Calculated properties

| formula | space group | case | functional | remark | result |
|---|---|---|---|---|---|
| Sc2InN3 | P-3m1 | - | PBEsol | without LO-TO splitting | highest-frequency Γ mode without LO–TO splitting 615 cm⁻¹ |
| NdSb | I4/mmm | - | PBEsol | - | lattice parameter along the a axis 4.467 Å; lattice constant c 6.304 Å; crystal density 7.024 g/cc; average nearest-neighbor distance ⟨dNN⟩ 3.152 Å |
| TiMn2 | P63/mmc | +3% strain along [1-100], no Poisson relaxation | PBE | - | density of electronic states g(E) within roughly 0.4 eV on either side of the Fermi level 1.308 states/eV per atom |
| ScTaO4 | Cmc21 | - | PBE | - | cell volume per atom 13.1 Å^3/atom |